Calculated properties

1. triclinic H₃Hg₂S₂ [P1]: r2SCAN+rVV10 calculated band gap with spin-orbit coupling 0.00 eV
2. cubic Ga₄Rh₄Sr₃ [I-43m]: DFT-r2SCAN permittivity at 633 nm (ε1) -7.5, permittivity at 633 nm (ε2) 14
3. rhombohedral Bi₂NaO₆Sc [R3]: DFT-r2SCAN electron density of states mass 0.53 m_e, effective density of conduction states at 300 K 9.6e+18 per cm³, distance to the next conduction band 3.69 eV, hole mass 1.8 m_e, hole density of states mass 6.2 m_e, effective density of valence states at 300 K 3.9e+20 per cm³
4. cubic Cm₂Sn₂O₇ [Fd-3m], Sn-119 Moessbauer spectrometry: DFT-r2SCAN isomer shift against CaSnO3 or SnO2 (Sn) 0.13 mm/s, quadrupole splitting (Sn) -0.58 mm/s, field gradient Vzz (Sn) 7.00 ×10²¹ V/m², field gradient's asymmetry (Sn) 0.00
5. monoclinic BiO₂SY [P2₁/m]: DFT-r2SCAN shear modulus 34.7 GPa, Young's modulus 92.0 GPa, Poisson ratio 0.33, density 6.54 g/cm³, hydrostatic bulk modulus 86.1 GPa, universal anisotropy index 1.8
6. monoclinic Ag₂STe₂ [C2/m]: r2SCAN+rVV10 nearest neighbours (Te–S) 2.43 Å, nearest neighbours (Ag–S) 2.50 Å, nearest neighbours (Ag–Te) 2.72 Å
7. Ti2CTe [P63/mmc]: DFT-r2SCAN mean Bader basin volume (Ti) 9.6 Å³, mean Bader basin volume (C) 14.8 Å³, mean Bader basin volume (Te) 26.4 Å³
8. trigonal MoS₄Se₂W₂ [P3m1]: r2SCAN+rVV10 electron mass (in the ab plane) 0.31 m_e, electron mass (along c) 15 m_e
9. orthorhombic GaSe₈Ta₂V₂ [Imm2]: DFT-r2SCAN sizes of spin moments (with spin-orbit coupling, Ta) 0.23 μB, net spin moment (with spin-orbit coupling) 0.99 μB per formula unit
10. hexagonal In₃IrPtY₃ [P-6]: DFT-r2SCAN states at the Fermi level 0.54 per eV per atom
11. tetragonal GeNiZn [I4/mmm]: DFT-r2SCAN mean Bader charge (Ni) -0.39 e, mean Bader charge (Zn) 0.24 e, mean Bader charge (Ge) 0.15 e
12. PrZnSn [P63/mmc]: DFT-r2SCAN permittivity at 633 nm (ε1) 3.0, permittivity at 633 nm (ε2) 19